Computed values

crystal & space group & theory & result \\
\hline
Al8Co2Y & Pbam, orthorhombic & DFT (r2SCAN) & mean Bader atomic volume of yttrium 16.3 Å^3; mean Bader atomic volume of cobalt 30.9 Å^3; mean Bader atomic volume of aluminum 11.9 Å^3 \\
LiAg2AsO4 & I-4 & DFT (r2SCAN) & mean Bader atomic volume of lithium 3.0 Å^3; mean Bader atomic volume of silver 19.3 Å^3; mean Bader atomic volume of arsenic 7.5 Å^3; mean Bader atomic volume of oxygen 14.1 Å^3 \\
Zn4Au2Ca & P42/mnm, tetragonal & DFT (r2SCAN) & mean Bader atomic volume of calcium 13.7 Å^3; mean Bader atomic volume of gold 26.2 Å^3; mean Bader atomic volume of zinc 14.6 Å^3 \\
Ta6CrPt & I4/mmm & DFT (r2SCAN) & mean Bader atomic volume of tantalum 16.5 Å^3; mean Bader atomic volume of chromium 13.8 Å^3; mean Bader atomic volume of platinum 21.9 Å^3 \\
PtSr2As2 & C2/m, monoclinic & r²SCAN+rVV10 & mean Bader atomic volume of strontium 19.4 Å^3; mean Bader atomic volume of platinum 27.7 Å^3; mean Bader atomic volume of arsenic 30.4 Å^3 \\
InTiHf6 & P4/mmm, tetragonal & DFT (r2SCAN) & mean Bader atomic volume of hafnium 21.6 Å^3; mean Bader atomic volume of titanium 14.8 Å^3; mean Bader atomic volume of indium 26.9 Å^3 \\
ordered Ga0.875Al0.125P & F-43m, cubic & DFT (r2SCAN) & mean Bader atomic volume of gallium 14.8 Å^3; mean Bader atomic volume of aluminum 6.2 Å^3; mean Bader atomic volume of phosphorus 26.9 Å^3 \\
Ga5Ni2Mg & Immm, orthorhombic & DFT (r2SCAN) & mean Bader atomic volume of magnesium 7.5 Å^3; mean Bader atomic volume of nickel 17.5 Å^3; mean Bader atomic volume of gallium 16.3 Å^3 \\
Ba5Pb2I2 & Cmce & r²SCAN+rVV10 & mean Bader atomic volume of barium 34.1 Å^3; mean Bader atomic volume of lead 59.2 Å^3; mean Bader atomic volume of iodine 61.7 Å^3 \\
PdBa2P & P21/m, monoclinic & r²SCAN+rVV10 & mean Bader atomic volume of barium 29.9 Å^3; mean Bader atomic volume of palladium 29.5 Å^3; mean Bader atomic volume of phosphorus 30.2 Å^3 \\
SnAuY & P63mc, hexagonal & DFT (r2SCAN) & mean Bader atomic volume of yttrium 16.3 Å^3; mean Bader atomic volume of gold 28.2 Å^3; mean Bader atomic volume of tin 26.2 Å^3 \\
Ga2In9Mg & P4/mmm, tetragonal & DFT (r2SCAN) & mean Bader atomic volume of magnesium 8.6 Å^3; mean Bader atomic volume of indium 26.5 Å^3; mean Bader atomic volume of gallium 22.5 Å^3 \\